First-principles data

We ran r2SCAN+rVV10 on the ligand transfer F* + CCl4 → Cl* + CFCl3, which hands Cl to a top Si atom (originally bonded to 3 O and 1 F) on amorphous SiO$_{2}$ with 4.1 F/nm² (1.45 nm² slab cell) (remark: one patch of a glass that a learned potential made; the surface is metastable, as it has a lower form) and found that its length of the new Cl-Si bond in the product is 2.01 Å.